Simulation summary

PdNiB in #125, (2,2) superlattice / r2SCAN+rVV10 / theoretical E_gap: 0.0 eV
LuNiAl2 in Cmcm / DFT-PBEsol / theoretical E_gap: 0.0 eV
romarchite (SnO) / HSE12s / theoretical E_gap: 0.2 eV [experiment: band gap 0.7 eV]
Ir4Ta2ScYSb4 in #4, (2,2) superlattice / PBE0 / theoretical E_gap: 2.2 eV
CoCu2Ni2 in I4mm / PBEsol+DMFT / theoretical E_gap: 0.0 eV
Sb2SSe2, atomically thin sheet, bilayer, one layer rotated by 180°, Se directly above S / HSE03 / theoretical E_gap: 0.6 eV
CoIrMo2 in #139 / r2SCAN+rVV10 / theoretical E_gap: 0.0 eV
SnMgSi2O6, atomically thin sheet / r2SCAN+D3(BJ) / theoretical E_gap: 4.2 eV
WHfSi in #62 / r2SCAN+rVV10 / theoretical E_gap: 0.0 eV
Pt3TaMg2 in #123 / WC / theoretical E_gap: 0.0 eV
Mn2FeNi in Cmmm / PBEsol+DMFT / theoretical E_gap: 0.0 eV
Al2ZnLaGe in #107 / DFT-PBEsol / theoretical E_gap: 0.0 eV